DFT results

[r²SCAN+rVV10] bare Al(111), surface Al atom (bonded to 9 Al, and to O of the adsorbate; 0.2 Å above the adsorbate-free surface's top heavy atom) beside the adsorbed product of the step AlMe2(OiPr) → AlMe(OiPr)* + Me*, coverage 0.91 per nm² (remark: the product may have lower forms): smallest bonded Al–Al distance = 2.78 Å, d_max(Al–Al) = 3.00 Å, length of the Al-O bond to the adsorbed species = 1.89 Å